First-principles data

HSE06 gives Si-site Bi (BiSi) in beta-Si3N4 a shortest Bi–N bond length, q = +1 of 2.00 angstrom, a displacement of Bi from the lattice site in charge state +1 of 0.12 angstrom, a shortest Bi–N bond length, q = -1 of 2.13 angstrom, a displacement of Bi from the lattice site in charge state -1 of 1.84 angstrom, a shortest Bi–N bond length, q = -2 of 2.17 angstrom and a displacement of Bi from the lattice site in charge state -2 of 2.01 angstrom. HSE06 gives a Bi substitutional on Al in wurtzite aluminium nitride a shortest Bi–N bond length, q = -1 of 2.23 angstrom, a displacement of Bi from the lattice site in charge state -1 of 0.27 angstrom, a shortest Bi–N bond length, q = -2 of 2.25 angstrom and a displacement of Bi from the lattice site in charge state -2 of 0.39 angstrom. DD-RSH-CAM gives Bi on Al's site in InAl7N8 [Cm] (an ordered alloy, on the 2a site with 4 N neighbours at a mean 1.91 Å) a shortest Bi–N bond length, q = +2 of 2.07 angstrom, a displacement of Bi from the lattice site in charge state +2 of 0.01 angstrom, a shortest Bi–N bond length, q = +1 of 2.15 angstrom, a displacement of Bi from the lattice site in charge state +1 of 0.04 angstrom, a shortest Bi–N bond length, q = 0 of 2.20 angstrom and a displacement of Bi from the lattice site in charge state 0 of 0.12 angstrom. HSE06 gives Bi on Ga's site in wurtzite GaN [P63mc] a shortest Bi–N bond length, q = +2 of 2.07 angstrom, a displacement of Bi from the lattice site in charge state +2 of 0.01 angstrom, a shortest Bi–N bond length, q = +1 of 2.16 angstrom, a displacement of Bi from the lattice site in charge state +1 of 0.02 angstrom, a shortest Bi–N bond length, q = 0 of 2.22 angstrom and a displacement of Bi from the lattice site in charge state 0 of 0.06 angstrom. HSE06 predicts that Si-site Bi (BiSi) in Si2ON2 [Cmc21] has a shortest Bi–N bond length, q = -3 of 2.19 angstrom, a displacement of Bi from the lattice site in charge state -3 of 1.50 angstrom, a shortest Bi–O bond length, q = -4 of 2.48 angstrom and a displacement of Bi from the lattice site in charge state -4 of 1.49 angstrom.